| compound | symmetry | case | method | remark | result |
|---|---|---|---|---|---|
| (10-10)-oriented HfWN2 surface | P-3m1, trigonal | 7.6-Å-thick slab | GGA-PBEsol | - | E_vac − E_F 3.57 eV |
| Na2Li2TaNb3O12 | R3, rhombohedral | - | GGA-PBE | doubtful: it includes the strain energy of another functional's geometry | excess enthalpy over a mechanical mixture of R3 NaLiNb2O6 and R3 NaLiTa2O6 1.423 meV/atom |
| Mo4Se5STe2 | - | two-dimensional (2D) nanosheet | GGA-PBEsol | - | calculated E_gap 1.47 eV |
| rock-salt ScN | Fm-3m | (001) surface, 4.5 Å film | GGA-PBE | - | E_vac − E_CBM 2.58 eV |